DFT results

Q: What does r2SCAN+U, with Tm³⁺ and U = 5 eV give for TmLuO$_3$ in R32, No. 155 (U: 5, valence: 3)?
A: The position of the highest filled 4f level by r2SCAN+U is -1.9 eV and the position of the lowest empty 4f level by r2SCAN+U is 4.4 eV.

Q: What does r2SCAN+U, with Sm³⁺ and U = 8 eV give for Sm$_3$PbC in Pm$\bar{3}$m, No. 221 (U: 8, valence: 3)?
A: The position of the highest filled 4f level by r2SCAN+U is -7.8 eV and the position of the lowest empty 4f level by r2SCAN+U is 1.3 eV.

Q: What does r2SCAN+U, with Yb²⁺ and U = 5 eV give for BaYbP$_2$O$_6$ in P312, No. 149 (U: 5, valence: 2)?
A: The position of the highest filled 4f level by r2SCAN+U is 2.9 eV.

Task: estimate the r2SCAN+U, with Yb³⁺ and U = 5 eV result for Ba$_2$YbReO$_6$ in Fm$\bar{3}$m, No. 225 (U: 5, valence: 3).
Answer: position of the highest filled 4f level by r2SCAN+U -5.2 eV and position of the lowest empty 4f level by r2SCAN+U 0.5 eV